First-principles data

With DFT-r2SCAN, we obtain for Mg₅RhAu₆ [Immm] a CIE 1976 lightness of 87, a redness (a*) of -1, a CIELAB yellow-blue coordinate b* of 0.00 and a CIELAB chroma of 1.
With DFT-r2SCAN, we obtain for CoNiP [P4/nmm] a CIE 1976 lightness of 77, a redness (a*) of 0.00, a CIELAB yellow-blue coordinate b* of 4 and a CIELAB chroma of 4.
Calculations on Sc₂MgZn₃ [P3̄m1] with DFT-r2SCAN yield a CIE 1976 lightness of 75, a redness (a*) of -1, a CIELAB yellow-blue coordinate b* of 1 and a CIELAB chroma of 1.
With r2SCAN+rVV10, we obtain for Y₈Sb₃AsTe₄ [R3̄m] a CIE 1976 lightness of 60, a redness (a*) of -3, a CIELAB yellow-blue coordinate b* of -6 and a CIELAB chroma of 7.
Calculations on BaMgPt [P4/nmm] with DFT-r2SCAN yield a CIE 1976 lightness of 75, a redness (a*) of 7, a CIELAB yellow-blue coordinate b* of 7 and a CIELAB chroma of 10.
Calculations on Nb₇Rh [R3̄m] with DFT-r2SCAN yield a CIE 1976 lightness of 84, a redness (a*) of 0.00, a CIELAB yellow-blue coordinate b* of 5 and a CIELAB chroma of 5.
Calculations on Zr₂RhAs [Amm2] with DFT-r2SCAN yield a CIE 1976 lightness of 79, a redness (a*) of -1, a CIELAB yellow-blue coordinate b* of 0.00 and a CIELAB chroma of 1.
With DFT-r2SCAN, we obtain for Fe₆Zn₂B [Fm3̄m] a CIE 1976 lightness of 80, a redness (a*) of 0.00, a CIELAB yellow-blue coordinate b* of 10 and a CIELAB chroma of 10.